DFT results

At the HISS level, host Zn-O bond close to the interface of an amorphous HfO2 film on amorphous InGaZnO4 (0.4 Å into the amorphous HfO2 from interface 1, total charge 0, reaction: Zn-O + H2 → Zn-H + H-O) (remark: one path at one site in one model; not checked against measurements) shows an energy of the transition state relative to the neutral site alone and H2 in the gas of 2.35 eV.
According to r2SCAN, host Ga-O bond close to the interface of an amorphous Al2O3 film on amorphous InGaZnO4 (2.3 Å into the amorphous InGaZnO4 from interface 1, total charge 0, reaction: among the atoms of Ga-O + H2, a step that breaks Ga-O, In-O, In-O, In-O, Zn-O, Zn-O, Zn-O, O-Al and H-H and forms In-O, In-O, Zn-O, Zn-H, Zn-O, O-H and O-Al) (remark: one path at one site in one model; a more direct path may be much lower; may include a change elsewhere in the stack; not checked against measurements) has an energy of the transition state relative to the neutral site alone and H2 in the gas of 1.49 eV.
According to HSE06, a non-defective In–O linkage near the a-SiO2/a-InGaZnO4 heterointerface (model 2) (0.4 Å into the amorphous SiO2 from interface 1, total charge 0, reaction: among the atoms of In-O + H2, a step that breaks H-H and forms In-H and O-H) (remark: one path at one site in one model; a more direct path may be much lower; not checked against measurements) has an energy of the transition state relative to the neutral site alone and H2 in the gas of 1.76 eV.
At the RPBE level, missing O atom near the interface of amorphous Al2O3 with amorphous InGa3Zn2O8 (1.7 Å into the amorphous InGa3Zn2O8 from interface 2, total charge 0, reaction: the O vacancy + H2 → 2 H on its cations) (remark: one path at one site in one model; more than one step, with one saddle converged; not checked against measurements) shows an energy of the transition state relative to the neutral site alone and H2 in the gas of 2.13 eV.